| Crystal | Space group | System | Functional | Remark | Result |
|---|---|---|---|---|---|
| SrCu2S2 | I4/mmm | - | optB88-vdW | - | formation energy per atom -1.11 eV per atom |
| orthorhombic NaTbO₂ | Imma, No. 74 | - | r²SCAN | doubtful: it includes the strain energy of another functional's geometry | energy relative to the R-3m ordering 92.30 meV/atom |
| orthorhombic In₅AlN₄Sb₂ | Pmm2, No. 25 | - | r²SCAN | - | average DOS within approximately ±0.4 eV of the Fermi level 0.189 states/eV per atom |
| monoclinic In₃GaP₃Bi | Cm, No. 8 | - | GGA-PBEsol | - | incompressibility 57 GPa |
| BaCu2TiS4 | I222 | - | sX-LDA | - | CBM effective mass 1.10 m_e |
| rhombohedral Ti₂PtAl₃ | R-3m, No. 166 | - | r²SCAN+SOC | - | atomic volume 15.6 Å^3/atom |
| rhombohedral TiNb₅C₃ | R3, No. 146 | - | GGA-PBEsol | - | average DOS within approximately ±0.2 eV of the Fermi level 0.632 states/eV per atom |
| cubic PbNbS₃ | Pm-3m, No. 221 | - | GGA-PBEsol | without LO-TO splitting | top zone-centre optical mode 393 cm^-1 |
| BaIrRhP2 | I-4m2 | - | GGA-PBEsol | - | formation energy per atom -0.97 eV per atom |
| rhombohedral Zn₃V₂O₈ | R-3m, No. 166 | (0001)-plane biaxial strain: +1% | r²SCAN | - | atomic volume 11.2 Å^3/atom |
| tetragonal Fe₄Pt₆CoNi | P4/mmm, No. 123 | external pressure of 4 GPa | HSE | - | average DOS within approximately ±0.4 eV of the Fermi level 0.406 states/eV per atom; spin polarization near E_F -46.38 %; largest atomic spin magnetic moment 3.441 μB |
| monoclinic Hg₃Zn₄Te₇ | Cm, No. 8 | - | GGA-PBEsol | doubtful: the gap is so narrow that the bands may be inverted | hole conductivity effective mass (directional harmonic mean) 0.060 m_e |
| orthorhombic Cu₂CdSiS₄ | Pmn2₁, No. 31 | external pressure of 7.5 GPa | r²SCAN | - | lowest photon energy hν with α ≥ 10 μm⁻¹ 3.220 eV; R(589 nm) 23.71 %; refractive index at a wavelength of 589 nm 2.897; extinction coefficient at 589 nm 0.063; refractive index at a wavelength of 193 nm 2.283; extinction coefficient at 193 nm 1.737 |
| Ruddlesden-Popper Sr2TiO4 | I4/mmm | - | GGA-PBEsol | doubtful | CBM effective mass 0.59 m_e |
| rhombohedral CdFeC₂O₆ | R-3, No. 148 | - | r²SCAN | - | net spin moment 0.40 μ_B/atom |
| Cs2PbTe2 | Ibam | - | r²SCAN | - | formation energy per atom -0.98 eV per atom |
| Lu6ZnAl5 | Cmmm | - | PET-OMat-S (machine-learned potential) | - | wavenumber of the lowest-lying optical phonon at the Brillouin zone centre (negative if imaginary) 31.01 cm^-1 |
| rhombohedral Mn₄GaSi₃ | R3, No. 146 | - | PBEsol+DMFT | - | largest persistent d-electron local moment in the paramagnet 1.264 μB; max. instantaneous d moment 2.263 μB; mass enhancement m*/m 2.634 |
| trigonal Zr₅SSe₉ | P3m1, No. 156 | biaxially strained by -3% in the (0001) plane, cell otherwise fixed | HSEsol | - | theoretical band gap 0.42 eV |
| trigonal Ga₅Al₃Te₃Se₅ | P3m1, No. 156 | external pressure of 2 GPa | GW (G0W0@r²SCAN) | - | theoretical smallest valence-to-conduction band gap at the same k-point 1.788 eV |
| orthorhombic Mn₄Co₂PdNi | Amm2, No. 38 | - | PET-OMat-S (machine-learned potential) | doubtful: the cells may differ in a second way, such as a distortion that only some of them made, so their differences needn't come from the stated change | atomic volume 12.8 Å^3/atom |
| hexagonal Fe₄PtNi | P6/mmm, No. 191 | (0001)-plane biaxial strain: +1% | GGA-PBEsol | doubtful | spin-orbit-induced magnetic anisotropy energy (positive for an easy axis) -0.346 meV/atom; E_MCA/V (easy axis positive) -4.769 MJ/m³ |
| WMoS₃Se | - | ultrathin sheet | GFN1-xTB (tight binding) | - | theoretical smallest valence-to-conduction band gap at the same k-point 1.725 eV |
| tetragonal CrPt₄Ni₃ | I4/mmm, No. 139 | -2.4% [001] uniaxial strain | HISS | - | theoretical band gap 0.00 eV |
| cubic Hf₄Zr₄Mo₃WIr₄ | P-43m, No. 215 | (001)-plane biaxial strain: +1.5% | r²SCAN-L | - | theoretical band gap 0.00 eV |
| monoclinic Cu₂HgGeSe₂Te₂ | C2, No. 5 | - | DFT-LDA | doubtful: it includes the strain energy of another functional's geometry | formation energy per atom -0.05 eV per atom |
| triclinic C₁₂H₁₂Br₄CuN₂ | P-1, No. 2 | (100)-plane biaxial strain: +1.6% | MVS | doubtful: a missing or small moment may come from starting with too little spin, or none | theoretical band gap 0.00 eV |
| monoclinic Ru₅Rh | C2/m, No. 12 | (001)-plane biaxial strain: -1.2% | r²SCAN | - | cell parameter a 9.625 Å; lattice constant b 2.669 Å; lattice constant c 12.79 Å; density ρ 12.64 g/cm^3; average nearest-neighbor distance ⟨d_NN⟩ 2.602 Å; shortest Rh nearest-neighbour distance 2.593 Å |
| triclinic C₁₀H₆F₆N₂O₂ | P-1, No. 2 | external pressure of 2 GPa | rVV10 | - | CBM effective mass 1.83 m_e |
| tetragonal Cs₅AuO₂Se | P4/mmm, No. 123 | - | DFT-LDA | doubtful | hole conductivity effective mass (directional harmonic mean) 1.541 m_e |
| Sn5C3Ge2 | P3m1 | +3.38% shear strain between [1-100] and [11-20] | GGA-PBEsol | - | stress in shear 1.517 GPa |
| trigonal W₄Nb₅ | P-3m1, No. 164 | - | HSE | - | theoretical band gap 0.00 eV |